Simulation summary

At the r²SCAN level, orthorhombic NaRaAgAs2 in F222 shows an average volume per atom of 26 A^3/atom.

At the HSE06 level, the (101) surface of AgCu5Zn4 in P4/mmm (8.6 Å film) shows an electron work function of 4.0 eV.

At the PET-OMAD-S (machine-learned potential) level, neutral Va_Pd in rhombohedral Sr2PtPd3 in R-3m (24-atom cell, from the pure elements) shows an energy of formation of 1.8 eV.

At the PBEsol+DMFT level, corundum-type vanadium sesquioxide shows a long-time d-shell moment in the paramagnet (maximum over sites) of 1.630 μ_B and a largest unscreened (instantaneous) d-shell local moment of 2.061 μ_B.

At the r²SCAN level, trigonal ordered Rb1.5Na0.5WO4 in P-3m1 shows a lattice parameter along the a axis of 6.148 Å and a lattice parameter c of 7.903 Å.

At the r²SCAN level, trigonal IrCo4Ni3 in P3m1 shows a net magnetic moment μ of 1.3 Bohr magnetons per atom.

At the r²SCAN level, neutral Va_N (site 3 of 4) in trigonal B3N2As in P3m1 (48-atom cell) shows a near-Fermi-level density of states (DOS, window half-width ≈ 0.4 eV) of 0.076 states/eV per atom.

At the optPBE-vdW level, Hf2PtSi3 in Fmmm shows an average volume per atom of 17 A^3/atom.